Within DFT (r2SCAN), Sc3Pd2Al3Ga [P-6] is found to have an average volume per atom of 17.7 Å³/atom. Nb2CrFeRu2 [C2/m] was studied in PET-OMat-S (machine-learned potential), where its K_0 equals 201 GPa.